[r²SCAN+rVV10] a free-standing (101) film of 6 cation layers cut from tetragonal (P42/nmc) Hf0.5Zr0.5O2, indexed on a 3.6 × 3.6 × 5.2 Å cell, Hf and Zr in alternate planes, 1×2 cell, bare (remark: not checked against measurements): average bond length d_avg of O coordinated to 2 metal atoms at the surface with lower E_vac = 2.03 Å, average Bader charge of 2-fold cation-coordinated oxygen at the lower-vacuum-level surface = -1.27 e, average bond length d_avg of O coordinated to 3 metal atoms at the surface with lower E_vac = 2.19 Å, average Bader charge of 3-fold cation-coordinated oxygen at the lower-vacuum-level surface = -1.34 e, average bond length d_avg of O coordinated to 4 metal atoms at the surface with lower E_vac = 2.20 Å, average Bader charge of 4-fold cation-coordinated oxygen at the lower-vacuum-level surface = -1.34 e
[r²SCAN+rVV10] free-standing (110) slab of monoclinic (P21/c) ZrO2 with 8 cation layers, adsorbate-free (1 × 2) surface unit cell (remark: not checked against measurements): ⟨M–O⟩ bond length of 2-coordinated surface O atoms = 1.99 Å, ⟨q_Bader⟩ of surface O_2c = -1.25 e, ⟨M–O⟩ bond length of 3-coordinated surface O atoms = 2.12 Å, ⟨q_Bader⟩ of surface O_3c = -1.32 e
[r²SCAN+rVV10] freestanding (001)-oriented tetragonal HfO2 (P42/nmc) thin film with a thickness of 6 cation layers, clean (1×2) slab, indexed to a 3.6 Å × 3.6 Å × 5.2 Å cell (remark: not checked against measurements; it may have no barrier to the lower form; only metastable): ⟨M–O⟩ bond length of 2-coordinated surface O atoms = 2.02 Å, ⟨q_Bader⟩ of surface O_2c = -1.26 e, ⟨M–O⟩ bond length of 4-coordinated surface O atoms = 2.24 Å, ⟨q_Bader⟩ of surface O_4c = -1.33 e